Simulation summary

formula  system  functional  C-H separation at the saddle point for the dissociating bond [Å]  magnitude of the imaginary vibrational wavenumber at the saddle point, slab kept rigid [cm^-1]  net Bader charge of the adsorbate at the transition state [e]  ZPE(TS) − ZPE(reactant state) [eV]
the reaction CH2CCHC* → CHCCHC* + H* on Rh(100)  -  rev-vdW-DF2  1.55  809  -0.61  -0.10
the reaction CH3CH(CH3)OH* → CH3C(CH3)OH* + H* on Mo(110) precovered with 3.6 PF3 per nm²  1.12 nm² cell  rev-vdW-DF2  1.54  1041  -0.27  -0.19